formula & space group & functional & remark & net magnetic moment [μB/atom] & experimental value \\
\hline
Na3BiZn2O6 & C2/m & r²SCAN & - & 0.00 & - \\
Ge2Te3 & P-31m & r²SCAN & - & 0.00 & - \\
BiTiO3Br & Pnma & HSE & - & 0.00 & - \\
HfZrP & Pnma & r²SCAN & - & 0.00 & - \\
Cs2Se2 & Pbam & r2SCAN+rVV10 & - & 0.00 & - \\
TlCuTe2 & I-42d & r2SCAN+rVV10 & - & 0.00 & - \\
Y7ScO12 & C2/c & r²SCAN & - & 0.00 & - \\
Ni2ZnP & Pnma & r²SCAN & - & 0.00 & - \\
double perovskite Ca2CrTaO6 & - & HSE & - & 0.00 & - \\
pyrochlore Lu2V2O7 & Fd-3m & HSE & - & 0.18 & saturation moment per atom = 0.169 μB (pyrochlore, 4.2 K) \\
Sn4As3 & R-3m & r²SCAN & - & 0.00 & - \\
ErAuAl4Si2 & R-3m & r²SCAN & 4f moments left out & 0.00 & - \\
LiCaAs & Pnma & r²SCAN & - & 0.00 & - \\
Hf7Zr8WO32 & I-42m & r²SCAN & the magnetic order is undecided & 0.04 & - \\
Sb4As3Se & Pm & r2SCAN+rVV10 & - & 0.00 & - \\
LaSnO & P4/nmm & HSE & - & 0.00 & - \\
inverse spinel CuCo2O4 & Imma & r²SCAN & - & 0.00 & - \\
Y3Ni2Al9 & Immm & r²SCAN & - & 0.00 & - \\
SrNi2Si & Pmmn & r²SCAN & - & 0.00 & - \\
Cd2SiS4 & I-42m & r2SCAN+rVV10 & - & 0.00 & - \\
Ga2Se5 & C2 & r2SCAN+rVV10 & - & 0.00 & - \\
RePt8 & I4/mmm & r²SCAN & - & 0.00 & - \\
Ba3Pd2Bi3 & Cmcm & r2SCAN+rVV10 & - & 0.00 & - \\
Cs3HTe2 & P2_1/c & r2SCAN+rVV10 & - & 0.00 & - \\